First-principles data

Ge7Si (space group P3m1), -0.5% biaxial strain in the (0001) plane; MACE-MPA-0 (machine-learned potential); mean atomic volume 22.9 Å³/atom
TiNb$_7$N$_8$ (space group P2/m, No. 10); DFT (PBE); density of states N(E) averaged over approximately E$_F$ ± 0.4 eV 0.414 states/eV per atom
HfNbO₄ (hafnium niobium oxide) (space group P4̄m2); DFT-LDA; mean atomic volume 10.3 Å³/atom
Ag2S (space group Cmcm), -0.5% biaxial strain in the (001) plane; MACE-MPA-0 (machine-learned potential) (remark: doubtful: it relaxed to a cell whose proportions differ from the given one's by over 8%); ΔE vs. the undeformed cell 0.291 meV atom⁻¹; direction-averaged in-plane stress σ$_{ip}$ (positive for tension) -0.412 GPa